Calculations on Ho2Al3Si2 (space group C2/m, monoclinic) with r²SCAN yield an intermediate principal plasma energy normalized to the largest of 0.93, a solar absorptivity of a planar surface of 41 %, a luminous transmittance in daylight (200 nm film) of 0.00 %, a plasmonic FOM (−Re ε/Im ε) at 555 nm of 0.00, a reflectance R at λ = 555 nm of 57 % and an absolute reflectance anisotropy between polarizations at 555 nm of 8 points. With strained cells' stresses (r2SCAN), we obtain for Sr3P4 (space group Fdd2, orthorhombic) a longitudinal modulus used as AMSET input of 84 GPa. With r²SCAN, we obtain for RbV4O10 (space group C2/m) a mass per unit volume of 3.63 g/cm3, a decomposition energy ΔEd (compound minus competing phases) of 1 meV/atom, an atomisation energy per atom of 5.74 eV atom⁻¹ and an electronic density of states at the Fermi level N(EF) of 0.15 per eV per atom. With r²SCAN, we obtain for hydrazine bisborane (space group Pc, monoclinic) a mass per unit volume of 0.94 g/cm3, a decomposition energy ΔEd (compound minus competing phases) of 54 meV/atom and an atomisation energy per atom of 3.58 eV atom⁻¹. With Boltzmann equation in the hybrid HSE06, we obtain for Ga4GeSb2Te (space group I-4, tetragonal) (temperature: 300, grain: 20) a direction-averaged lattice thermal conductivity κ_lat at room temperature from the HSE06 phonon BTE of 12.99 W/mK, a phonon thermal conductivity κph in the direction where it is lowest, from the Boltzmann equation with HSE06 at room temperature of 11.84 W/mK, a κL anisotropy (max/min) at room temperature from the HSE06 phonon BTE of 1.15, a mode-averaged relative phonon linewidth ⟨Γ/ω⟩ (HSE06 + BTE, 300 K) of 0.73 %, a fractional contribution of the wave-like channel to κph at room temperature (BTE, HSE06 force constants) of 0.63 % and a directionally averaged HSE06 κL at room temperature with 20 nm grains of 2.68 W/mK. Calculations on Y2O2(O2) (space group C2/m, monoclinic) with Boltzmann equation in r2SCAN yield a Wigner coherence term as a fraction of the total lattice thermal conductivity at room temperature (r2SCAN, Boltzmann transport) of 1.12 %, a max/min LTC anisotropy at room temperature (DFT-r2SCAN + BTE) of 1.21, a lattice thermal conductivity along the least conductive direction at room temperature (BTE, r2SCAN) of 15.47 W/mK, a mean relative phonon linewidth at room temperature (BTE, r2SCAN) of 1.23 % and an average κL (r2SCAN, 300 K) of 17.48 W/mK. With r2SCAN+rVV10, we obtain for CuRh2Se4 (space group Fd-3m, cubic) a Drude plasma frequency for E ∥ a of 1.93 eV, an ωp (E ∥ b) of 1.93 eV, a ħω_p,c of 1.93 eV and a max. eigenvalue of the ωp tensor of 1.93 eV. Calculations on In2Te2Se (space group Cc, monoclinic) with strained cells' levels (r2SCAN, without spin-orbit coupling) yield a deformation potential constant E1 for electrons of 2.3 eV. Calculations on RbCuHfSe3 (space group Cmcm) (temperature: 300) with r²SCAN yield a c-axis κ_lat at room temperature from first-principles Boltzmann transport (r²SCAN) of 1.88 W/mK. Calculations on Sc2CS (space group P6_3/mmc, hexagonal) (temperature: 300) with Boltzmann equation in r2SCAN yield a mean relative phonon linewidth at room temperature (BTE, r2SCAN) of 1.13 % and a Wigner coherence term as a fraction of the total lattice thermal conductivity at room temperature (r2SCAN, Boltzmann transport) of 1.34 %. Calculations on CuBS2 (space group I-42d) with HSE yield a p-type Fermi surface complexity factor calculated with the HSE06 hybrid functional of 0.9, a mh* in the lightest direction (HSE06) of 0.70 m_0, a maximum effective mass of holes over all directions with the HSE06 hybrid functional of 0.94 m_0, a smallest HSE06 direct gap between the top two valence bands near the band edge of 0.24 eV, an assured hole Fermi surface complexity factor (HSE06) of 0.9 and an assured DOS mass md* for holes from HSE06 of 0.80 m_0. With r²SCAN, we obtain for YTiN2 (space group R-3m, rhombohedral) a formation energy from the elements of -1.83 eV atom⁻¹.